TiAu2Cu in P4/mmm, Pd substituting for Au, 1 in 16 / BEEF-vdW (remark: doubtful: it includes the strain energy of another functional's geometry) / substitution energy E<sub>sub</sub> -0.32 eV
Co<sub>3</sub>AsO<sub>8</sub> in R-3m, no. 166, Te substituting for As, 1 in every 4 substituted / r²SCAN+rVV10 / substitution energy E<sub>sub</sub> 0.47 eV
ordered Mg<sub>0.375</sub>Cd<sub>0.375</sub>Zn<sub>0.25</sub>Se in P-4, no. 81, Hg substituting for Cd (site 2 of 2), 1 in every 6 substituted / hybrid DFT (HSE06) / substitution energy E<sub>sub</sub> 0.92 eV
TaW<sub>6</sub>Mo in P4/mmm, no. 123, Zr substituting for Ta, 1 in every 4 substituted / r²SCAN+SOC / substitution energy E<sub>sub</sub> 0.77 eV
GeCu<sub>2</sub>O<sub>4</sub> in C2/c, no. 15, Pb substituting for Ge, 1 in every 4 substituted / hybrid DFT (HSE06) (remark: doubtful: it includes the strain energy of another functional's geometry) / substitution energy E<sub>sub</sub> 3.41 eV
tetragonal lanthanum vanadate, Pd substituting for vanadium, 1 in every 6 substituted / hybrid DFT (HSE06) / substitution energy E<sub>sub</sub> 11.83 eV
SnSb4Se7 in P21/m, Al substituting for Sn, 1 in 4 / DFT (LDA) / substitution energy E<sub>sub</sub> -0.06 eV
silicon disulfide in P2<sub>1</sub>/c, no. 14, In substituting for Si, 1 in every 12 substituted / r²SCAN+D3(BJ) / substitution energy E<sub>sub</sub> 2.02 eV
KN<sub>2</sub>O<sub>2</sub>SF<sub>5</sub> in P2<sub>1</sub>/m, no. 11, P substituting for S, 1 in every 4 substituted / rVV10 / substitution energy E<sub>sub</sub> -4.53 eV
MgTiCu4In2 in P4/mmm, Pt substituting for Cu, 1 in 16 / GAM (remark: doubtful: it includes the strain energy of another functional's geometry) / substitution energy E<sub>sub</sub> -1.17 eV
SnZnSeTe in Cm, no. 8, Sb substituting for Se, 1 in every 9 substituted / rVV10 / substitution energy E<sub>sub</sub> 1.43 eV
Hf2Ge3SiN8 in Cm, Sb substituting for Ge (3-fold site), 1 in 6 / r²SCAN+D3(BJ) / substitution energy E<sub>sub</sub> 2.02 eV
Ca<sub>2</sub>La<sub>2</sub>Ir in P2/m, no. 10, Pt substituting for Ir, 1 in every 6 substituted / MACE-MPA-0 (machine-learned potential) / substitution energy E<sub>sub</sub> -0.69 eV
PtPd6Ag in Fm-3m, Fe substituting for Pd, 1 in 24 / DFT (PBEsol) / substitution energy E<sub>sub</sub> -0.38 eV
Lu2MnSe4 in I41/amd, Zr substituting for Lu, 1 in 8 / SevenNet-l3i5 (machine-learned potential) / substitution energy E<sub>sub</sub> 1.07 eV
Sr<sub>2</sub>InSn in P2<sub>1</sub>/m, no. 11, Hf substituting for Sr (next to 4 In and 3 Sn), 1 in every 16 substituted / r²SCAN+D3(BJ)-ATM (remark: doubtful: it includes the strain energy of another functional's geometry) / substitution energy E<sub>sub</sub> 2.14 eV